{"compound": "NaLaCu2As2", "space_group": "Pnnm", "method": "r²SCAN", "theoretical density [g/cm³]": 5.84, "energy relative to competing phases [meV per atom]": 8, "cohesion energy [eV per atom]": 3.88, "DOS(E_F) [per eV per atom]": 0.05}
{"compound": "LiSn2As2", "space_group": "R-3m", "method": "isotropic Eliashberg theory in r²SCAN", "T_c (iso. Eliashberg, r2SCAN) [K]": 2.7}
{"compound": "SrPbGeSe4", "space_group": "Ama2", "system": "temperature: 300", "method": "r²SCAN", "highest principal lattice thermal conductivity (LTC) at 300 K from an r2SCAN phonon BTE calculation [W/(m·K)]": 0.37, "smallest principal value of the lattice thermal conductivity tensor at 300 K from the Boltzmann transport equation with r²SCAN [W/(m·K)]": 0.33, "r2SCAN Boltzmann-transport lattice thermal conductivity anisotropy (highest/lowest direction) at 300 K": 1.14, "average LTC at 300 K excluding isotope scattering, from r2SCAN Boltzmann transport calculations [W/(m·K)]": 0.35, "mean relative phonon linewidth at 300 K (r2SCAN) [%]": 6.6, "wave-like tunneling fraction of the lattice thermal conductivity at 300 K calculated with r2SCAN [%]": 44}
{"compound": "monoclinic NaHS·H2O", "space_group": "C2/m", "method": "rev-vdW-DF2", "formation energy per atom [eV per atom]": -0.88}